Computed values

crystal; symmetry; theory; average Bader charge of Ca [e]; average Bader charge of Bi [e]; average Bader charge of P [e]
BiCa3P; P4/mbm; r²SCAN+rVV10; 1.40; -2.04; -2.17